Computed values

Q: What does HSE06 on r2SCAN geometries give for an O atom (bonded to 2 Ga at 1.81 to 1.86 Å) in amorphous 1:2:1 indium-gallium-zinc oxide (quenched sample no. 8, free of defects) (remark: such values missed their lab check; a learned potential made the glass)?
A: The ¹⁷O quadrupole coupling C_Q (eQV_zz/h) is 4.98 MHz.